First-principles data

Q: What does PBEsol ΔSCF on r²SCAN+rVV10 geometries give for a C atom (bonded to 3 H and C) of intact adsorbed MeCHO on hydroxylated (-111) surface of monoclinic ZrO₂ with 4.5 bridging OH groups per nm² (surface coverage 0.75 nm⁻²) (remark: its lab check passed, but had no case like this; a bond of the surface opens)?
A: The C 1s core-level binding energy (CLBE, from the surface's pre-adsorption vacuum level, aligned to one measured peak) is 289.90 eV.

Q: What does HSE06 ΔSCF on r²SCAN+rVV10 geometries give for a C atom (bonded to O and Mo; one of 6 alike) of intact adsorbed Mo(CO)6 on HfO₂(-111) (monoclinic, hydroxylated, 2.3 terminal OH + 2.3 bridging OH + 2.3 H₂O per nm²) (surface coverage 0.76 nm⁻²) (remark: its lab check passed, but had no case like this; less sure, as electrons probably drifted into a level that the hole pulls down)?
A: The C 1s core-level binding energy (CLBE, from the surface's pre-adsorption vacuum level, aligned to one measured peak) is 293.33 eV.

Task: estimate the PBEsol ΔSCF on r²SCAN+rVV10 geometries result for a C atom (in C5HF6O2; bonded to O and 2 C; one of 2 alike) of reacted hexafluoroacetylacetone (enol) (split into C5HF6O2 (on Ti) and H (on O)) on TiO₂(110) (rutile, clean surface) (surface coverage 0.87 nm⁻²) (remark: its lab check passed, but had no case like this; other products may be lower).
Answer: C 1s core-level binding energy (CLBE, from the surface's pre-adsorption vacuum level, aligned to one measured peak) 293.04 eV

Task: estimate the PBEsol ΔSCF on r²SCAN+rVV10 geometries result for a C atom (in C2H6NSb; bonded to 3 H and N; one of 2 alike) of the adsorbed product of the step O-Sb(NMe2)2* + H → O-Sb(NMe2)* + HNMe2 (earlier: Sb(NMe2)3 binds at O-H and loses NMe2 as HNMe2) on α-cristobalite SiO₂(101) slab with single (Q3) silanols at a coverage of 4.9 nm⁻² (surface coverage 0.61 nm⁻²) (remark: its lab check passed, but had no case like this; the product may have lower forms; less sure, as electrons probably drifted into a level that the hole pulls down).
Answer: C 1s core-level binding energy (CLBE, from the surface's pre-adsorption vacuum level, aligned to one measured peak) 290.96 eV

Q: What does r²SCAN ΔSCF on r²SCAN+rVV10 geometries give for a C atom (bonded to O and 2 C; one of 2 alike) of intact adsorbed 2,2,6,6-tetramethyl-3,5-heptanedione (enol) on Ru(0001)-p(2×2)-O (θ = 1/4, hcp sites) (surface coverage 0.57 nm⁻²) (remark: its lab check passed, but had no case like this)?
A: The C 1s core-level binding energy (CLBE, Fermi-level reference, aligned to one measured peak) is 285.66 eV.

Q: What does r²SCAN ΔSCF on r²SCAN+rVV10 geometries give for a C atom (bonded to O and Mo, and to Pt of the surface; one of 3 alike) of intact adsorbed Mo(CO)6 on bare (111)-oriented platinum surface (surface coverage 0.94 nm⁻²) (remark: its lab check passed, but had no case like this; at best metastable, as a reacted form is lower)?
A: The C 1s core-level binding energy (CLBE, Fermi-level reference, aligned to one measured peak) is 285.95 eV.

Q: What does r²SCAN ΔSCF on r²SCAN+rVV10 geometries give for a C atom (in a molecule with no bond to the surface; bonded to 2 H and 2 C; one of 4 alike) of intact adsorbed HexSH on (OH + H)/Si(100)-(2×1) (one pair per dimer, all OH on one side of the row) (surface coverage 0.85 nm⁻²) (remark: its lab check passed, but had no case like this; the surface is metastable, as it has a lower form)?
A: The C 1s core-level binding energy (CLBE, from the surface's pre-adsorption vacuum level, aligned to one measured peak) is 289.17 eV.

Q: What does HSE06 ΔSCF on r²SCAN+rVV10 geometries give for a C atom (in a molecule with no bond to the surface; bonded to 2 H and 2 C; 2.4 Å above the adsorbate-free surface's top heavy atom) of intact adsorbed Ru(EtCp)2 on a-Si₃N₄ surface at coverages of 4.3 nm⁻² for NH₂ and 4.3 nm⁻² for NH (surface coverage 0.86 nm⁻²) (remark: its lab check passed, but had no case like this; one small patch, and a learned potential made the glass; the surface is metastable, as it has a lower form)?
A: The C 1s core-level binding energy (CLBE, from the surface's pre-adsorption vacuum level, aligned to one measured peak) is 289.57 eV.